First-principles data

HSE06 on r2SCAN geometries predicts that an In atom (neighbours O at 2.03, 2.18, 2.19, 2.20, 2.23 and 2.28 Å; nearest metal Ga at 3.11 Å; 4.41 Å from the defect) at an O vacancy holding one H (charge 0; as H on metal; the missing O was bonded to 2 In and 1 Ga; nearest metals In at 2.0 Å, Zn at 2.2 Å, Zn at 2.6 Å, Zn at 2.7 Å and Ga at 2.9 Å) in a-InGaZnO4 cooled at a rate of 270 × 10¹² K/s (remark: not checked against measurements; a learned potential made the glass; it may ionize in a larger cell; this method's Ga and In couplings were 30 to 70% too small in two measured radicals; the isotropic part lacks core polarization) has an A_iso(¹¹⁵In) of 105 MHz, a ¹¹⁵In HFCC (smallest-magnitude principal component) of 102 MHz, an A_mid(¹¹⁵In) (hyperfine principal value of intermediate magnitude) of 102 MHz and a ¹¹⁵In hyperfine interaction along the principal axis of strongest coupling of 111 MHz.